{"compound": "hydroxylated wurtzite ZnO(0001), with 5.6 bridging OH per nm²", "system": "F atom (bonded to Cl; accepting an H bond from O) of intact adsorbed ClF3, coverage 0.92 per nm²", "method": "r2SCAN+rVV10", "remark": "the slab has an unscreened polarization field; partly dissociated, with a bond stretched by over 18%; at best metastable, as a reacted form is lower; a bond of the surface opens", "F–Cl bond length [angstrom]": 1.88, "hydrogen-bond distance to the H of the donor O–H group [angstrom]": 1.80, "vertical distance above the highest heavy atom of the adsorbate-free surface [angstrom]": 2.4}